crystal; symmetry; case; functional; ionization potential [eV]
SrLaCuSe3; P21/m; (010) surface, 10.3 Å film; r²SCAN; 4.87